NbVZrN3 (P3m1), using the ZrTiNbN3 cell parameters; r2SCAN; frequency of the lowest Γ-point optical mode (negative values denote imaginary frequencies): 105.5 cm⁻¹